First-principles data

According to HSE03, ordered Hf1.5Zr0.5Pd [#99] has a calculated band gap of 0.00 eV.